Computed values

| formula | space group | system | functional | remark | result |
|---|---|---|---|---|---|
| Li2MgMnPd4 | R-3m | -3.6% biaxial strain in the (0001) plane | GGA-PBEsol | - | strain normal to the (0001) plane 2.901 % |
| GaZnHgP2 | P2/m | using the HgZnGaAs2 cell parameters | GGA-PBEsol | - | density of states within about 0.2 eV of the Fermi level 0.395 states/eV per atom |
| ReMoS3Se | Pm | biaxial ε∥ = +3%, (001) plane | PBE+D3(BJ) | - | density of states within about 0.4 eV of the Fermi level 0.456 states/eV per atom; energy relative to the unstrained cell 15.00 meV/atom; mean in-plane stress, positive in tension 4.264 GPa |
| SnSrLi2S4 | I-42m | - | r²SCAN | - | lowest optical phonon at the zone centre (negative if imaginary) 100.2 cm⁻¹; mean electronic relative permittivity 4.655; long-wavelength refractive index (mean over directions) 2.158; birefringence (extraordinary less ordinary index) -0.027 |
| CsGdHgSe3 | Cmcm | - | PBE+U | - | largest spin moment on one atom 6.870 μB |
| Al3As2Sb | Cm | biaxial ε∥ = +3%, (001) plane | DFT-LDA | - | hole mass (harmonic mean over directions) 0.192 m_e; energy relative to the unstrained cell 15.51 meV/atom; mean in-plane stress, positive in tension 3.274 GPa |
| CrMoB8 | C2/m | - | AM05 | - | density of states within about 0.2 eV of the Fermi level 0.100 states/eV per atom |
| ordered In0.75Ga0.25Se0.75S0.25 | - | 2D form, in-plane strain: -1.2%, biaxial | DFT-LDA | doubtful | shortest distance from S to its first shell of neighbours 2.313 Å |
| ordered In0.6Al0.4P0.8Sb0.2 | Cm | - | DFT-LDA | doubtful: it includes the strain energy of another functional's geometry | energy of formation -0.27 eV per atom |
| WV8Ta3 | R3m | biaxial ε∥ = +1.2%, (0001) plane | PET-OMat-S (machine-learned potential) | - | volume 15.1 Å³ per atom |
| Zn2SnCdO4 | Imm2 | - | PBEsol+D3 | - | energy of formation -1.08 eV per atom |
| NbIr2RuO8 | Cmmm | - | GGA-PBE | - | volume 11.2 Å³ per atom |